Simulation summary

According to vdW-DF2, BaCa2Br6 (barium calcium bromide) (P-31m) has a hole mass (harmonic mean over directions) of 2.571 m_e.

At the r2SCAN level, a (100) slab of CaCo2Sn2 intermetallic (I4/mmm) (8.3 Å thick film) shows a density of states within about 0.2 eV of the Fermi level of 0.527 states/eV per atom, a spin polarisation near the Fermi level of -33.68 % and a largest spin moment on one atom of 1.872 μB.

At the r2SCAN level, a (110) slab of LiMgPtSb (lithium magnesium platinum antimonide) (F-43m) (9.1 Å thick film) shows a density of states within about 0.2 eV of the Fermi level of 0.124 states/eV per atom.

At the r2SCAN level, a neutral vacant Se site (VSe) (site 6 of 6) in Rb2Si2Se5 (C2/c) (36-atom supercell) shows a mean outward shift of the defect site's first shell of neighbours of -0.387 Å and a largest shift of a host atom of 1.072 Å.